With PBEsol on HSE06 geometries, we obtain for the Zn–vacancy complex (Zn_Al–Vac_N) in w-aluminium nitride (charge -1, spin 1/2, about Cs symmetry, nucleus: Al with 4 N at 1.87 to 1.89 Å, 3.05 Å from the atom with the most spin) a ²⁷Al quadrupolar coupling constant of 0.70 MHz and a local spin population from Voronoi analysis of 0.008 electrons. With r2SCAN on HSE06 geometries, we obtain for the Hf–N complex (Hf_Al–N_O) in theta-aluminium oxide (C2/m) (charge -1, spin 1/2, on the Al site with 6 O at a mean 1.93 Å and the O site with 4 Al at a mean 1.93 Å, about Cs symmetry, nucleus: Al with 6 O at 1.80 to 1.97 Å, 3.06 Å from the atom with the most spin, mean of 2 alike) a ²⁷Al quadrupolar coupling constant of -4.64 MHz and a local spin population from Voronoi analysis of 0.010 electrons.